Calculated properties

monoclinic (P21/c) HfO2 with Lu on 6.25% of the cation sites and compensating vacancies on 1.56% of the O sites, stress-free, one quasi-random Hf30Lu2O63 cell
functional: HSE06 on r²SCAN+rVV10 geometries
remark: not checked against measurements
ΔE relative to the polar Pca2_1 phase: -63.2 meV per formula unit